Calculated properties

Compound	System	Functional	Remark	Thermodynamic transition level (+1/-1) below E_C (most favorable site per charge state, only hydride configurations at q = -1) [eV]	E_C − ε(+1/-1) with each charge state at its lowest-energy site [eV]
hydrogen interstitial (H_i) in a-InGaZnO4 quenched at a rate of 270 K/ps	168-atom supercell, sample 7	HISS	a learned potential made the glass; not checked against measurements	-0.59	-0.49